1. Ti2VSi2Ge (Cmmm): PBEsol+DMFT largest lasting moment of a d shell in the paramagnet 0.257 μB, largest instantaneous moment of a d shell 1.845 μB, mass enhancement of the quasiparticles 1.206